{"formula": "ordered CdS0.4Se0.2Te0.4(010) surface", "sg": "Cm", "case": "d_slab = 8.7 Å", "xc": "PBEsol", "surface energy [J/m2]": 0.3}
{"formula": "Au2Cu3InSn6(10-10) surface", "sg": "P-3m1", "case": "d_slab = 7.4 Å", "xc": "WC", "remark": "doubtful: it includes the strain energy of another functional's geometry", "surface energy [J/m2]": 0.7}
{"formula": "ZrMoSi(001) surface", "sg": "Pnma", "case": "d_slab = 12.3 Å", "xc": "HSE06", "remark": "doubtful: it includes the strain energy of another functional's geometry", "surface energy [J/m2]": 2.7}
{"formula": "Mg8Ga(001) surface", "sg": "I4/mmm", "case": "d_slab = 4.4 Å", "xc": "HSE06", "remark": "doubtful: it includes the strain energy of another functional's geometry", "surface energy [J/m2]": 0.7}
{"formula": "Te(001) surface", "sg": "Pm-3m", "case": "d_slab = 9.5 Å", "xc": "PET-MAD-S 1.6 (machine-learned potential)", "surface energy [J/m2]": 0.1}
{"formula": "NaPdTl2F6", "sg": "I4/mmm", "case": "(100) surface, 5.9 Å film", "xc": "r2SCAN", "surface energy [J/m2]": 0.3}
{"formula": "ZrNiGe(11-20) surface", "sg": "P63mc", "case": "d_slab = 4.1 Å", "xc": "HSE06", "remark": "doubtful: it includes the strain energy of another functional's geometry", "surface energy [J/m2]": 2.0}
{"formula": "Mg2Si", "sg": "Fm-3m", "case": "(311) surface, 17.2 Å film", "xc": "r2SCAN", "surface energy [J/m2]": 1.3}
{"formula": "RbTlAu2I4(010) surface", "sg": "I222", "case": "d_slab = 8.5 Å", "xc": "PBEsol", "surface energy [J/m2]": 0.1}
{"formula": "CoPd2Al3(110) surface", "sg": "P4/mmm", "case": "d_slab = 4.1 Å", "xc": "PBEsol", "surface energy [J/m2]": 1.8}
{"formula": "YBiV2O8(100) surface", "sg": "I-4m2", "case": "d_slab = 3.6 Å", "xc": "r2SCAN", "surface energy [J/m2]": 0.6}
{"formula": "Zr3Ru2NiGa3(10-10) surface", "sg": "P-62m", "case": "d_slab = 12.3 Å", "xc": "HSE06", "remark": "doubtful: it includes the strain energy of another functional's geometry", "surface energy [J/m2]": 2.2}
{"formula": "Pd2Bi(10-10) surface", "sg": "P-62m", "case": "d_slab = 6.7 Å", "xc": "PET-MAD-S 1.6 (machine-learned potential)", "surface energy [J/m2]": 0.9}
{"formula": "ScAuCuGa(110) surface", "sg": "F-43m", "case": "d_slab = 8.9 Å", "xc": "PET-OMAD-S (machine-learned potential)", "surface energy [J/m2]": 1.3}
{"formula": "BeZnSe2(010) surface", "sg": "Pmn21", "case": "d_slab = 7.6 Å", "xc": "HSEsol", "remark": "doubtful: it includes the strain energy of another functional's geometry", "surface energy [J/m2]": 0.5}
{"formula": "CoAuCu4Sn6(10-10) surface", "sg": "P-3m1", "case": "d_slab = 7.1 Å", "xc": "r2SCAN", "surface energy [J/m2]": 0.9}
{"formula": "TaW4Mo(010) surface", "sg": "P21/m", "case": "d_slab = 8.9 Å", "xc": "MS-PBEl", "remark": "doubtful: it includes the strain energy of another functional's geometry", "surface energy [J/m2]": 3.3}
{"formula": "delafossite CuAlO2(11-20) surface", "sg": "R-3m", "case": "d_slab = 5.7 Å", "xc": "rigid-ion Morse (force field)", "surface energy [J/m2]": 1.4}
{"formula": "Ti3MoCo2(101) surface", "sg": "P4/mmm", "case": "d_slab = 5.7 Å", "xc": "r²SCAN+rVV10", "surface energy [J/m2]": 3.0}
{"formula": "Ti5WRu6(001) surface", "sg": "Immm", "case": "d_slab = 6.5 Å", "xc": "PET-OMat-S (machine-learned potential)", "surface energy [J/m2]": 2.4}
{"formula": "Sr2Au(001) surface", "sg": "Pnnm", "case": "d_slab = 6.7 Å", "xc": "BLYP", "remark": "doubtful: it includes the strain energy of another functional's geometry", "surface energy [J/m2]": 0.4}
{"formula": "RbAu3Si(11-20) surface", "sg": "R3m", "case": "d_slab = 13.6 Å", "xc": "r2SCAN", "surface energy [J/m2]": 0.5}
{"formula": "pyrite-type GeN2(001) surface", "case": "d_slab = 7.0 Å", "xc": "PBEsol", "surface energy [J/m2]": 1.8}
{"formula": "CuGeAsSe(11-20) surface", "sg": "R3m", "case": "d_slab = 7.9 Å", "xc": "PBEsol", "surface energy [J/m2]": 0.6}